compound & system & method & remark & ²⁹Si isotropic hyperfine coupling constant [MHz] & anisotropic ²⁹Si hyperfine constant b (A∥ = a + 2b) [MHz] \\
\hline
4H-SiC & pair made of an Al dopant on a Si site and an interstitial F atom, 4H polytype, charge -1, spin 1/2, on the hexagonal site of Si, about C1 symmetry, nucleus: Si with 1 F at 1.83 Å and 4 C at 1.90 to 1.93 Å, 1.9 Å from the atom with the most spin & HSE & this charge is never the stable one; the isotropic part lacks core polarization & 21.1 & 0.81 \\